Computed values

ordered Cd0.5Zn0.5Se(11-20) surface [R3m], film thickness 6.2 Å / PBEsol+D3(BJ) / conduction band minimum below the vacuum level 3.7 eV
ordered In0.5Al0.25Ga0.25Se0.5Te0.5 [Pm], two-dimensional crystal, layer number N = 1 / r²SCAN+D3(BJ) (remark: doubtful) / conduction band minimum below the vacuum level 4.4 eV
hexagonal Lu2O3(0001) surface, film thickness 11.4 Å / WC / conduction band minimum below the vacuum level 2.8 eV; vs observed: Lu2O3 (Ia-3): electron affinity 2 eV
tetragonal ZrOS(100) surface [P4/nmm], film thickness 9.0 Å / PBE / conduction band minimum below the vacuum level 4.3 eV
ordered In0.5Ga0.5S0.5Se0.5 [Cm], two-dimensional crystal, layer count 2 / PBEsol+D3(BJ) (remark: doubtful) / conduction band minimum below the vacuum level 4.3 eV
GaAl2As3(100) surface [I-4m2], film thickness 6.0 Å / PBEsol / conduction band minimum below the vacuum level 5.1 eV
cubic K2PtBr6(111) surface, film thickness 5.8 Å / LDA / conduction band minimum below the vacuum level 5.0 eV
W3SeS5, two-dimensional crystal / PBE (remark: doubtful) / conduction band minimum below the vacuum level 3.5 eV
ordered Hf0.5Zr0.5S2, two-dimensional crystal / PBE / conduction band minimum below the vacuum level 5.2 eV
SrPSe3, sheet / PBEsol / conduction band minimum below the vacuum level 3.7 eV
Ti3SnS8 [P-3m1], two-dimensional crystal, layer number N = 1 / r²SCAN+rVV10 / conduction band minimum below the vacuum level 6.3 eV
NiPSe2S, two-dimensional crystal / r2SCAN (remark: not the ground state) / conduction band minimum below the vacuum level 4.7 eV